Simulation summary

CsVS2 in C2/c, -3% uniaxial strain along [010], other dimensions held / DFT-HSE06 / net magnetic moment: 0.00 μB per atom
Ti3Zn2Ga in No. 123 / LAK / volume: 15.9 Å³ per atom